Calculated properties

Formula; System; Theory; Remark; Result
hydroxylated monoclinic HfO2(-111), with 2.3 terminal OH and 2.3 bridging OH per nm²; "C atom (in C12H30HfN3; bonded to 2 H, N, C and Hf) of the adsorbed product of the step O-H* + Hf(NEt2)4 → O-Hf(NEt2)3* + HNEt2, coverage 0.76 per nm²"; r2SCAN+rVV10; the product may have lower forms; "shortest C–H bond length 1.10 Å; distance from C to its farthest bonded H neighbor 1.11 Å; bond distance R(C–N) 1.48 Å; C-C bond distance 1.52 Å; bond distance R(C–Hf) 2.50 Å; z coordinate relative to the highest non-hydrogen atom of the slab without adsorbate 1.3 Å"
bare RuAl(110) surface; "C atom (bonded to 2 H, C and Al, and to Ru of the surface; C-C 1.53 Å, C-Al 2.20 Å, C-surface Ru 2.32 Å) of intact adsorbed AlEt3, adsorbate coverage of 1.00 per nm²"; r2SCAN+rVV10; -; "shortest C–H bond length 1.09 Å; distance from C to its farthest bonded H neighbor 1.12 Å; z coordinate relative to the highest non-hydrogen atom of the slab without adsorbate 2.4 Å"
bare amorphous InGaZnO4; "C atom (in C4H10Al; bonded to 3 H and C; C-C 1.54 Å) of reacted AlEt3 (split into C4H10Al (on O) and C2H5 (on Ga)), coverage 0.86 per nm²"; r2SCAN+rVV10; "one small patch, and a learned potential made the glass; other products may be lower"; "shortest C–H bond length 1.09 Å; distance from C to its farthest bonded H neighbor 1.10 Å; z coordinate relative to the highest non-hydrogen atom of the slab without adsorbate 0.8 Å"
bare Ru(0001); "C atom (bonded to 2 H and 2 C; one of 2 alike) of intact adsorbed BuOH, coverage 0.99 per nm²"; r2SCAN+rVV10; -; "shortest C–H bond length 1.10 Å; distance from C to its farthest bonded H neighbor 1.11 Å; C-C bond distance 1.52 Å; z coordinate relative to the highest non-hydrogen atom of the slab without adsorbate 3.3 Å"
amorphous SiO2 with 4.1 OH per nm²; "C atom (in C8H26N4Zr; bonded to 3 H and N; one of 8 alike) of reacted Zr(NMe2)4 (turned into C8H26N4Zr (with H2 from the slab, on O)), coverage 0.69 per nm²"; r2SCAN+rVV10; "one small patch, and a learned potential made the glass; the surface is metastable, as it has a lower form; other products may be lower"; "shortest C–H bond length 1.09 Å; distance from C to its farthest bonded H neighbor 1.10 Å; bond distance R(C–N) 1.44 Å; z coordinate relative to the highest non-hydrogen atom of the slab without adsorbate 2.9 Å"
clean (001)-oriented C54 TiSi2 surface; "C atom (in C2H6N; bonded to 3 H and N; one of 6 alike) of reacted Sn(NMe2)4 (split into C2H6NSn (on Si and Ti), 2 × C2H6N (on Ti) and C2H6N (on Si)), adsorbate coverage of 0.64 per nm²"; r2SCAN+rVV10; "the thin slab distorts; the surface is metastable, as it has a lower form; other products may be lower"; "shortest C–H bond length 1.09 Å; distance from C to its farthest bonded H neighbor 1.10 Å; bond distance R(C–N) 1.46 Å; z coordinate relative to the highest non-hydrogen atom of the slab without adsorbate 2.9 Å"
β-Si3N4 (0001) with surface densities of 6.0 nm⁻² for NH2 and 6.0 nm⁻² for NH; "C atom (in CH3; bonded to 3 H, and to N of the surface) of reacted CH2 (turned into CH3 (with H from the slab, on N)), adsorbate coverage of 0.67 per nm²"; r2SCAN+rVV10; other products may be lower; "shortest C–H bond length 1.09 Å; distance from C to its farthest bonded H neighbor 1.10 Å; interatomic distance of the C-N bond (adsorbate to substrate) 1.46 Å; z coordinate relative to the highest non-hydrogen atom of the slab without adsorbate 1.3 Å"
bare α-Al2O3(0001); C atom (bonded to 3 H and Ga, and to Al of the surface) of intact adsorbed GaMe3, coverage 0.73 per nm²; r2SCAN+rVV10; at best metastable, as a reacted form is lower; "shortest C–H bond length 1.09 Å; distance from C to its farthest bonded H neighbor 1.10 Å; bond distance R(C–Ga) 2.20 Å; interatomic distance of the C-Al bond (adsorbate to substrate) 2.10 Å; z coordinate relative to the highest non-hydrogen atom of the slab without adsorbate 2.5 Å"
Si(100)-(2×1) slab with one OH at the same end of every dimer in a row and one H at the opposite end; "C atom (bonded to 3 H and Al; one of 2 alike) of intact adsorbed AlHMe2, adsorbate coverage of 0.85 per nm²"; r2SCAN+rVV10; -; "shortest C–H bond length 1.09 Å; distance from C to its farthest bonded H neighbor 1.10 Å; bond distance R(C–Al) 1.97 Å; z coordinate relative to the highest non-hydrogen atom of the slab without adsorbate 1.3 Å"
Ir(111)-(2×2)-O (θ = 1/4, fcc sites); "C atom (in C2H5O; bonded to 2 H, O and C) of reacted Si(OEt)4 (split into C6H15O3Si (on Ir and O) and C2H5O (on Ir)), adsorbate coverage of 0.98 per nm²"; r2SCAN+rVV10; other products may be lower; "shortest C–H bond length 1.10 Å; distance from C to its farthest bonded H neighbor 1.11 Å; bond distance R(C–O) 1.40 Å; C-C bond distance 1.52 Å; z coordinate relative to the highest non-hydrogen atom of the slab without adsorbate 1.6 Å"
bare NiAl(110) surface; "C atom (bonded to 3 H and Al; one of 2 alike) of intact adsorbed AlMe2Cl, adsorbate coverage of 1.08 per nm²"; r2SCAN+rVV10; -; "shortest C–H bond length 1.09 Å; distance from C to its farthest bonded H neighbor 1.10 Å; bond distance R(C–Al) 1.96 Å; z coordinate relative to the highest non-hydrogen atom of the slab without adsorbate 3.3 Å"
bare AlN(10-10); "C atom (in C4H13N2Si; bonded to 3 H and N; one of 4 alike) of reacted SiH(NMe2)3 (split into C4H13N2Si (on Al and N) and C2H6N (on Al)), coverage 1.08 per nm²"; r2SCAN+rVV10; other products may be lower; "shortest C–H bond length 1.09 Å; distance from C to its farthest bonded H neighbor 1.10 Å; bond distance R(C–N) 1.45 Å; z coordinate relative to the highest non-hydrogen atom of the slab without adsorbate 4.3 Å"
clean Mo(110); C atom (bonded to 3 H and C) of intact adsorbed RuCpEt(CO)2, adsorbate coverage of 0.89 per nm²; r2SCAN+rVV10; -; "shortest C–H bond length 1.09 Å; distance from C to its farthest bonded H neighbor 1.10 Å; C-C bond distance 1.52 Å; z coordinate relative to the highest non-hydrogen atom of the slab without adsorbate 3.5 Å"
clean W(110); "C atom (bonded to 3 H and O; one of 4 alike) of intact adsorbed Hf(OMe)4, adsorbate coverage of 0.88 per nm²"; r2SCAN+rVV10; -; "shortest C–H bond length 1.09 Å; distance from C to its farthest bonded H neighbor 1.10 Å; bond distance R(C–O) 1.42 Å; z coordinate relative to the highest non-hydrogen atom of the slab without adsorbate 3.2 Å"
gaseous tetrakis(ethylmethylamido)titanium (Ti(NEtMe)4); "C atom (bonded to 2 H, N and C; one of 4 alike), isolated molecular species"; r2SCAN+rVV10; -; "shortest C–H bond length 1.09 Å; distance from C to its farthest bonded H neighbor 1.10 Å; bond distance R(C–N) 1.45 Å; C-C bond distance 1.53 Å"
gaseous (ethyldimethylamine)trihydridoaluminium (AlH3(NEtMe2)); C atom (bonded to 2 H, N and C), isolated molecular species; r2SCAN+rVV10; -; "shortest C–H bond length 1.09 Å; distance from C to its farthest bonded H neighbor 1.10 Å; bond distance R(C–N) 1.49 Å; C-C bond distance 1.51 Å"